Calculated properties

| Crystal | Symmetry | System | Theory | Remark | Result |
|---|---|---|---|---|---|
| TaSi2 | P3112 | substitutional Ru impurity at the Si site (RuSi), 1 in every 18 substituted | DFT (PBEsol) | - | density of states within about 0.4 eV of the Fermi level 0.380 states/eV per atom |
| TiSn3S5Se3 | P1 | - | optB88-vdW | doubtful: the average over energy may be far from the value at the Fermi level itself, and can even change the other way | density of states within about 0.4 eV of the Fermi level 0.284 states/eV per atom |
| Y2PtSi3 | P6/mmm | - | DFT (PBEsol) | - | density of states within about 0.4 eV of the Fermi level 0.333 states/eV per atom |
| V2W3CN4 | P3m1 | neutral W vacancy (site 3 of 3), 40-atom cell | r2SCAN+SOC | - | density of states within about 0.4 eV of the Fermi level 0.199 states/eV per atom |
| YZr5N6 | C2/m | neutral Zr vacancy defect (VZr) (site 2 of 3), 36-atom host supercell | r2SCAN+rVV10 | - | density of states within about 0.4 eV of the Fermi level 0.247 states/eV per atom |
| Ir2RhAl3 | P4/mmm | neutral Al-on-Ir antisite (AlIr), 24-atom host supercell | vdW-DF | - | density of states within about 0.4 eV of the Fermi level 0.353 states/eV per atom |
| CaRh3Sn2 | P6mm | substitutional Ta impurity at the Ca site (TaCa), 1 in every 6 substituted | MS-PBEl | - | density of states within about 0.4 eV of the Fermi level 0.473 states/eV per atom |
| WAs2 | C2/m | Se substituting for W, 1 in 12 | HSE06 hybrid DFT | - | density of states within about 0.4 eV of the Fermi level 0.282 states/eV per atom |
| Sc5Sb4Bi | Immm | neutral Sc vacancy defect (VSc) (site 1 of 3), 30-atom host supercell | HSE06 hybrid DFT | - | density of states within about 0.4 eV of the Fermi level 0.253 states/eV per atom |
| Pd5AuAs | P4/mmm | - | vdW-DF-cx | - | density of states within about 0.4 eV of the Fermi level 0.537 states/eV per atom |
| Ba2PdCuN | P4/mmm | substitutional Cl impurity at the N site (ClN), 1 in every 6 substituted | SCAN+rVV10 | - | density of states within about 0.4 eV of the Fermi level 0.264 states/eV per atom |
| Pd2CuIn | P4/mmm | - | DFT-LDA | - | density of states within about 0.4 eV of the Fermi level 0.245 states/eV per atom |
| ordered Si0.5Sn0.375Ge0.125 | P-43m | neutral H in an interstitial position (H_i), 32-atom host supercell | DFT-LDA | - | density of states within about 0.4 eV of the Fermi level 0.148 states/eV per atom |
| Fe5CoPt2 | I4/mmm | neutral Pt-on-Co antisite, 32-atom cell | SOGGA | - | density of states within about 0.4 eV of the Fermi level 1.135 states/eV per atom; spin polarisation near the Fermi level -25.23 %; net spin moment of the cell 60.13 μB; largest spin moment on one atom 2.647 μB |
| LaV6Sn6 | P6/mmm | substitutional Ge impurity at the Sn site (Ge_Sn) (site 1 of 3), 1 in every 18 substituted | r2SCAN+rVV10+SOC | - | density of states within about 0.4 eV of the Fermi level 0.595 states/eV per atom |
| omega-phase Ti | - | substitutional La (LaTi) (14-fold site), La doping level: 11.1% | DFT-LDA | - | density of states within about 0.4 eV of the Fermi level 1.346 states/eV per atom |